First-principles data

Ca2Ni3Ge2 [C2/m] was studied in r2SCAN meta-GGA, where its Ca 3d partial density of states at the Fermi level per eV per Ca atom equals 0.23, its Ni 3d partial density of states at the Fermi level per eV per Ni atom equals 0.52, its Ge 4s partial density of states at the Fermi level per eV per Ge atom equals 0.017 and its Ge 4p partial density of states at the Fermi level per eV per Ge atom equals 0.41.
Within r2SCAN meta-GGA, SrAg4Zn [P-6m2] (remark: metallic, and in good metals electrons carry most of the heat) is found to have a Pugh ratio (K/G) of 2.78, a speed of sound (longitudinal) of 3.66 km s⁻¹, a shear-wave speed cs of 1.80 km s⁻¹, a Debye-averaged speed of sound of 2.02 km s⁻¹, a characteristic Debye temperature Θ of 218 K and a theoretical minimum κL of 0.53 W/m·K.
Ag3PbF7 [Cm] was studied in r2SCAN shifted to the HSE06 gap, where its calculated absorption threshold measured from the band-gap energy equals 0.16 eV, its lowest photon energy with direct absorption coefficient α_dir ≥ 10 μm⁻¹ equals 3.00 eV, its direct absorption coefficient at 589 nm equals 2.3 per μm and its ideal PCE at 0.5 μm absorber thickness (direct transitions only) equals 23.1 %.
Within r2SCAN shifted to the HSE06 gap, AgCrF7 [Pnma] is found to have a na(589 nm) of 2.64, a refractive index n along [010] at λ = 589 nm of 1.94 and a refractive index for 589 nm light polarised parallel to the c-axis of 2.12.
C14H16N10O8S2 [P-1] was studied in r2SCAN+rVV10, where its ΔHf equals -0.13 eV atom⁻¹.
Within r2SCAN+U shifted to the HSE06 gap, SrCaMn2O6 [Cmmm] is found to have a calculated absorption threshold measured from the band-gap energy of 0.40 eV, a lowest photon energy with direct absorption coefficient α_dir ≥ 10 μm⁻¹ of 2.56 eV, a direct absorption coefficient at 589 nm of 0.00 per μm and an ideal PCE at 0.5 μm absorber thickness (direct transitions only) of 11.8 %.
Ca3Rh2As4 [C2/m] was studied in r2SCAN meta-GGA, where its G-modulus equals 21.2 GPa, its Young's modulus equals 57.1 GPa, its Poisson ratio (ν) equals 0.35, its D_calc equals 5.55 g cm⁻³, its bulk modulus (K) equals 60.6 GPa and its universal anisotropy index (5G_V/GR + KV/KR − 6) equals 9.2.
Within r2SCAN+rVV10, LaPmBr5 [P2_1/m] is found to have an effective mass of electrons of 2.40 m0.
Within HSE06 hybrid DFT, C32H20Cu2Mo4N4O17 [P-1] is found to have a calculated electronic band gap of 3.32 eV.
C12H12BiCl3N2 [P-1] was studied in r2SCAN+rVV10 shifted to the HSE06 gap, where its n(589 nm) at 37° from c equals 1.75, its refractive index at 589 nm in a direction 38° from the b axis equals 1.93 and its RI at 589 nm (vibration direction 57° from a) equals 1.96.
Within HSE06 hybrid DFT, Ra2ScReO6 [Fm-3m] is found to have a calculated electronic band gap of 0.79 eV.
Within r2SCAN meta-GGA, V6MoIr [Amm2] is found to have a bulk modulus B0 of 235 GPa.
Sc6O5N [C2/m] was studied in r2SCAN meta-GGA (remark: metallic, and in good metals electrons carry most of the heat), where its Pugh ratio (K/G) equals 1.53, its speed of sound (longitudinal) equals 8.88 km s⁻¹, its shear-wave speed cs equals 5.25 km s⁻¹, its Debye-averaged speed of sound equals 5.82 km s⁻¹, its characteristic Debye temperature Θ equals 777 K and its theoretical minimum κL equals 2.2 W/m·K.
Within r2SCAN+U+rVV10, AgCu2CoF8 [C2] is found to have an average Bader volume of Ag of 14.8 Å3, an average Bader volume of Cu of 9.0 Å3, an average Bader volume of Co of 9.2 Å3 and an average Bader volume of F of 12.6 Å3.
Within r2SCAN shifted to the HSE06 gap, La2YbSnO6 [R-3] is found to have a calculated absorption threshold measured from the band-gap energy of 0.06 eV, a lowest photon energy with direct absorption coefficient α_dir ≥ 10 μm⁻¹ of 2.00 eV, a direct absorption coefficient at 589 nm of 33 per μm and an ideal PCE at 0.5 μm absorber thickness (direct transitions only) of 28.6 %.
henmilite (Ca2Cu[B(OH)4]2(OH)4) was studied in r2SCAN+U, where its minimum hydrogen–oxygen bond distance d_min equals 0.96 Å, its minimum boron–oxygen bond distance d_min equals 1.47 Å, its minimum copper–oxygen bond distance d_min equals 1.94 Å and its minimum calcium–oxygen bond distance d_min equals 2.38 Å.